| formula | symmetry | system | method | remark | ν$_{res}$, lowest resonant scattering frequency of phonons, sharp or broad, from phase shifts [THz] |
|---|---|---|---|---|---|
| zinc-blende GeSi | F-43m | Co on Si's site, ordered model, neutral, 1 unpaired electron | HSE06 (partly with r2SCAN force constants) + T-matrix | not checked against measurements; leaves out scattering by the defect's spin or reorientation; rough, as its electronic state depends on the k-points; the real, disordered material conducts heat much less well | 1.9 |
| 3C-SiC | F-43m | O on C's site, charge +2 | PBEsol (partly with r2SCAN force constants) + T-matrix | not checked against measurements; the defect's scattering is probably a little low; a charged defect's resonance can depend on the cell's size | 6.4 |